First-principles data

| Formula | Symmetry | Case | Functional | DOS at EF [states/eV per atom] |
|---|---|---|---|---|
| monostrontium ruthenate | Cmcm | 5 GPa | r2SCAN+rVV10 | 0.368 |